Calculated properties

Crystal  Space group  System  Functional  Remark  Result
amorphous form of InGaZnO₄  -  In atom (neighbours O at 2.04, 2.07, 2.11, 2.15 and 2.20 Å; nearest metal Ga at 3.19 Å; 4.93 Å from the defect) at an O vacancy holding one H (charge 0; as H on metal; the missing O was bonded to 2 Ga and 1 Zn; nearest metals Zn at 1.8 Å, Ga at 1.9 Å, Ga at 1.9 Å, Zn at 3.2 Å and In at 3.3 Å)  LAK on r2SCAN geometries  a learned potential made the glass; it may ionize in a larger cell; this form is never the stable one in HSE06  l = 0 component of the spin population in the atom's PAW augmentation sphere 0.003 electrons; p-orbital spin population in the atom's PAW sphere 0.002 electrons; d-orbital spin population in the atom's PAW sphere 0.001 electrons
α-quartz SiO2(0001) with 9.7 geminal silanols per nm²  -  reaction O-H* + HfCl4 → O-HfCl3* + HCl (first ligand exchange), 1.44 nm² cell  ωB97M-V//r2SCAN+rVV10  r2SCAN+rVV10 missed its lab check on barriers; a higher saddle may lie on the way  activation energy from the adsorbed state 0.95 eV; TS energy vs. separated reactants -0.38 eV; reverse barrier height with respect to the products in their adsorbed state 0.50 eV; overall kinetic barrier for reaction and desorption (largest cumulative climb between any state and a later one) 0.95 eV
monoclinic hafnium dioxide  P2₁/c  fluorine interstitial (Fᵢ), minimum-energy configuration at every charge state  r2SCAN  not checked against measurements  relaxation volume ΔV_rel of the -1 charge state, Fermi energy at the valence band edge 4.2 Å3; relaxation volume ΔV_rel of the -1 charge state, Fermi energy at the conduction band edge 3.3 Å3; strain derivative of the defect formation energy, dE_f/dε, for biaxial tension in the (001) plane, q = -1, E_F at the VBM -2 meV/%; first derivative of the defect formation energy with respect to tensile strain, [100] uniaxial stress, q = -1, Fermi level pinned at the top of the valence band -22 meV/%
CH₃CHCHC(a) → CH₂CHCHC(a) + H(a) on the Ru(0001) facet  -  -  rev-vdW-DF2  this method missed its lab check  activation barrier relative to the adsorbed reactant 0.35 eV